DFT results

Compound  Case  Theory  Remark  Relaxation volume ΔV_rel of the -3 charge state, Fermi energy at the valence band edge [Å^3]  V_rel (q = -3, E_F = CBM) [Å^3]
zinc blende SZn  vacancy–Cu complex (V_Zn–Cu_Zn), in the lowest form on its migration path  PBEsol  the pair may not be bound; not checked against measurements  -13.8  -40.0